Within HSE06+D3, a sheet of CdZn2Se3 (P21/m) (1 layer) is found to have a theoretical bandgap energy of 3.19 eV. Within HISS, Cl substituting for O (next to 2 In and 1 Ir) in IrInO4 (P21/c) (1 in 16) is found to have a DOS within ~0.4 eV of E<sub>F</sub> of 0.107 states/eV per atom. Within HSE06+D3(BJ), a neutral selenium vacancy (site 1 of 9) in HfPt<sub>4</sub>Se<sub>9</sub>Te (P3m1, No. 156) (45-atom cell) is found to have a DOS within ~0.4 eV of E<sub>F</sub> of 0.158 states/eV per atom. Within PET-OMat-S+D3(BJ) (machine-learned potential), zinc at the aluminum position (site 1 of 2) in ordered Ga<sub>0.25</sub>Al<sub>0.75</sub>As (I-42m, No. 121) (1 in 15) is found to have a substitution energy E<sub>sub</sub> of 0.81 eV.